crystal, case, functional, remark, 2D density of N(film)···Ti(electrode) close contacts [per nm²], shortest N(film)–Ti(electrode) distance [angstrom], mean separation of film N and electrode Ti atoms in contact across the interface [angstrom], 2D density of Al(film)···Ti(electrode) close contacts [per nm²], shortest Al(film)–Ti(electrode) distance [angstrom], mean separation of film Al and electrode Ti atoms in contact across the interface [angstrom]
"shorted parallel-plate capacitor made of (0001)-oriented WZ Al₀.₆₇Sc₀.₃₃N and (111)-oriented, titanium-terminated TiN electrodes", "8 cation planes thick, ordered alloy with zigzag chains of the rarer cation, rock-salt TiN strained to fit the film, abrupt single-domain model, with Pt in place of the metal of the electrode's first plane at its top interface, polarized toward the top interface, at the interface that the polarization points away from", r²SCAN+rVV10, not checked against measurements; the electrode is strained by up to 5.6%; an electrode reconstructed, 25.3, 2.18, 2.29, 14.5, 2.63, 2.86